PBEsol run on orthorhombic Mg2Al in Pnma finished: volume per atom = 20.4 Å³/atom
PBEsol run on monoclinic Sn2MnTe4 in C2/m, parallel spin configuration finished: cell parameter a = 15.03 angstrom, b-axis length = 4.068 angstrom, lattice parameter c = 7.346 angstrom, ρ_calc = 6.593 g/cc, average nearest-neighbor distance ⟨dNN⟩ = 2.814 angstrom
PBEsol run on tetragonal LaCr2Si2 in I4/mmm, under uniaxial strain of +0.8% in the [110] direction finished: volume per atom = 17.3 Å³/atom
PBEsol run on tetragonal Na2MgGeS4 in I-42m finished: mh* (harmonic average over directions) = 0.988 m_e, isotropic shear modulus μ (Hill approximation) = 14.98 GPa, VRH-averaged elastic modulus E = 39.28 GPa, c11 = 50.18 GPa, c12 = 26.05 GPa
LDA run on tetragonal Cu9Cd2Ge in P4/mmm finished: DOS near EF (about ±0.4 eV) = 0.275 states/eV per atom
PBEsol run on triclinic Pd8Ni3Pt in P1, under uniaxial strain of +1.6% in the [100] direction finished: maximum distance from Pt to its first-shell neighbors = 2.984 angstrom, mean transverse normal strain = -0.626 %
r²SCAN run on Pt2Mo-type VNi2 in Immm, sheared by +4.5% between the [010] and [100] axes finished: average nearest-neighbor distance ⟨dNN⟩ = 2.457 angstrom, minimum first-shell coordination distance d_min of V = 2.468 angstrom, maximum distance from V to its first-shell neighbors = 2.547 angstrom
PBEsol run on hexagonal Mn3Si in P63/mmc, uud state finished: net spin moment = 0.32 μ_B/atom
PET-OMAD-S (machine-learned potential) run on La2OsRhSi4 in Amm2, -1% uniaxial strain along [100] finished: ΔE vs. the undeformed cell = 0.817 meV/atom, uniaxial stress (+ tensile, − compressive) = -1.437 GPa
MACE-MPA-0 (machine-learned potential) run on tetragonal TiOF2 in P4/mmm finished: volume per atom = 14.5 Å³/atom
LDA+SOC run on tetragonal O in P42/mnm, under 4.5 GPa finished: theoretical band gap Eg = 0.00 eV
HSE06+D3 run on trigonal Ga4Al4Te3SeS4 in P3m1 finished: volume per atom = 25.9 Å³/atom
r²SCAN run on In2B3N5 in I-4m2, at 2 GPa finished: electron effective mass = 0.23 m_e
rSCAN run on cubic TeSe2 in Pa-3 finished: DOS near EF (about ±0.4 eV) = 0.321 states/eV per atom
PBEsol run on trigonal Ti3Fe8Al in P3m1 finished: volume per atom = 11.8 Å³/atom
GFN1-xTB (tight binding) run on hexagonal Pt2MoS4Se2 in P-6m2 (remark: doubtful: this method may have relaxed the cell to another structure than the given one; without LO-TO splitting) finished: highest phonon wavenumber at q = 0 (without LO–TO splitting) = 570 cm^-1
PBEsol run on Ge in P43212 finished: 50th-percentile optical transition energy = 2.001 eV
MACE-MPA-0 (machine-learned potential) run on orthorhombic CrFe3 in Pmmn finished: bulk modulus B0 = 109 GPa
PBEsol+DMFT run on tetragonal MgPdPtGe2 in I-4m2 finished: long-time d-shell moment in the paramagnet (maximum over sites) = 0.018 Bohr magnetons, largest instantaneous d-shell moment m_inst = 0.693 Bohr magnetons, quasiparticle mass enhancement = 1.004
PBEsol run on orthorhombic AgCrF5 in Immm, without spin polarization finished: cell parameter a = 3.716 angstrom, b-axis length = 6.695 angstrom, lattice parameter c = 8.156 angstrom, ρ_calc = 4.171 g/cc, average nearest-neighbor distance ⟨dNN⟩ = 1.885 angstrom
B3LYP run on trigonal LiAcFeH6 in P3m1, under uniaxial strain of -1% in the [0001] direction finished: theoretical direct band gap = 3.123 eV
r²SCAN run on hexagonal Sc4InC2Pb in P-6m2 finished: DOS near EF (about ±0.2 eV) = 0.330 states/eV per atom, isotropic shear modulus μ (Hill approximation) = 61.70 GPa, VRH-averaged elastic modulus E = 151.5 GPa, c11 = 190.9 GPa, c12 = 62.00 GPa, c13 = 37.53 GPa
PBEsol run on orthorhombic Hf11Ru in Immm, biaxially strained by -1.2% in the (010) plane finished: volume per atom = 20.5 Å³/atom
HSE06 run on Hf4Ti2SiGe3 in Amm2, +2.4% uniaxial strain along [100] finished: theoretical band gap Eg = 0.00 eV
r2SCAN+D3(BJ) run on triclinic C46H44N6S2 in P-1 (remark: doubtful) finished: mh* (harmonic average over directions) = 0.850 m_e
r2SCAN+D3(BJ) run on tetragonal Cd2Zn3Se5 in I-4m2, biaxially strained by +3.6% in the (001) plane finished: theoretical direct band gap = 1.330 eV
PBEsol+DMFT run on Ag2MoBr6 in R-3 finished: long-time d-shell moment in the paramagnet (maximum over sites) = 2.138 Bohr magnetons, largest instantaneous d-shell moment m_inst = 2.590 Bohr magnetons
r²SCAN run on rhombohedral Sn3HgSTe3 in R3m (remark: doubtful: it includes the strain energy of another functional's geometry) finished: formation energy per atom = -0.21 eV/atom
LAK run on cubic BaSrMnSbO6 in F-43m finished: net spin moment = 0.40 μ_B/atom
PBEsol run on Mo2CoPtAl8 in R3, -4.5% biaxial strain in the (10-10) plane finished: DOS near EF (about ±0.4 eV) = 0.390 states/eV per atom, ΔE vs. the undeformed cell = 55.92 meV/atom, half-trace of the in-plane stress tensor (compression negative) = -13.39 GPa
HISS run on rhombohedral Co5In2Ni in R3m, under biaxial strain of +2% in the (10-10) plane, other dimensions fixed (remark: doubtful: the cells may be in different spin or electronic states, so their differences needn't come from the stated change) finished: DOS near EF (about ±0.2 eV) = 0.178 states/eV per atom, spin polarization near the Fermi level = 9.44 %, highest spin moment of any atom = 2.369 Bohr magnetons
BEEF-vdW run on tetragonal ZrTa2Fe3 in P4/mmm, opposite spins on successive (100) layers finished: net spin moment = 0.00 μ_B/atom